Simulation summary

PbS2Sn (R3m)
functional: PBEsol
volume per atom: 25.2 Å³ per atom

LaNiSb2 (P4/nmm), -0.5% (110) biaxial strain
functional: r2SCAN
volume per atom: 24.5 Å³ per atom

MgS2Zn (Pna21)
functional: PET-OMat-S+D3(BJ) (machine-learned potential)
volume per atom: 20.9 Å³ per atom

BaS5Sr4 (I4/mmm)
functional: HSE06
volume per atom: 28.7 Å³ per atom